Calculations on Ti3Ni (P63/mmc) with LDA (remark: doubtful: it includes the strain energy of another functional's geometry) yield a mixing enthalpy (reference states: Ti and Ni, both in space group P63/mmc) of -105.9 meV atom⁻¹.